When a neutral vacancy on the Sn sublattice (V_{Sn}) (site 2 of 3) in trigonal Pb3SSe5Sn3 (space group P3m1) (36-atom supercell) is calculated with TASK, the calculated widest gap near the Fermi level is 0.914 eV and the calculated gap between filled and empty levels is 0.000 eV.
We ran B3PW91 on substitutional N on the O site (N_{O}) (site 3 of 3) in orthorhombic InLiMgO3 (space group Imm2) (substituted fraction x = 1/15) and found that its calculated widest gap near the Fermi level is 2.708 eV, its calculated gap between filled and empty levels is 2.708 eV, its net spin moment of the cell is 1 μB and its largest spin moment on one atom is 0.562 μB.
When orthorhombic In2NiSc2Sn4 (space group Cmmm) is calculated with DFT (PBEsol), the energy of formation is -0.4 eV per atom.
We ran r2SCAN+SOC on Mn2Rh3Si (space group Cmmm) and found that its net moment is 1.5 μB per atom.